DFT results

detailed balance with unit sticking on r2SCAN+rVV10//rev-vdW-DF2 predicts that CH3C(CH2)CH3 adsorbed on Mo(111) (remark: the same calculation in rev-vdW-DF2 missed its lab check on binding energies) has a base-10 logarithm of the desorption rate constant in s⁻¹ at 200 °C of -0.1, a base-10 logarithm of the desorption rate constant in s⁻¹ at 300 °C of 3.0 and a base-10 logarithm of the desorption rate constant in s⁻¹ at 400 °C of 5.1.